Calculated properties

Within r2SCAN-L, a neutral Pt-on-Mo antisite in Mo2RhPt (P4/mmm) (32-atom cell) is found to have a near-Fermi-level density of states (DOS, window half-width ≈ 0.4 eV) of 0.804 states/eV per atom.